Computed values

Crystal, Space group, Case, Functional, Result
SiH8, "I-4m2, No. 119", at 2 GPa, G0W0+BSE, lowest direct exciton binding energy 1.792 eV; E_X (lowest bright state) 8.834 eV; index of refraction at 589 nm (excitons included) 1.623
ZnNi6Mn, "P-6m2, No. 187", -, GGA-PBEsol, magnetization M 0.70 μ_B/atom
Si2H6O2S, "Cmcm, No. 63", -, r2SCAN+D3(BJ), directionally averaged hole effective mass (harmonic mean) 1.847 m0
V2NbZrGe2, "P4mm, No. 99", -, r²SCAN, a-axis lattice constant 3.648 Å; c 7.235 Å; calculated density 7.436 g/cm3; nearest-neighbor distance averaged over all atoms 2.620 Å
CaBSbO5, "P3121, No. 152", -, r²SCAN, m_e* 0.52 m0
Al2GaC, "P63/mmc, No. 194", -, GGA-PBEsol, volume per atom 13.4 Å³ per atom
full-Heusler AlCo2Mn, -, -0.75% biaxial strain in the (001) plane, PET-OMat-S (machine-learned potential), volume per atom 11.4 Å³ per atom
RuMn3Ti4, "Pmmm, No. 47", -1.6% biaxial strain in the (001) plane, GGA-PBEsol, volume per atom 12.9 Å³ per atom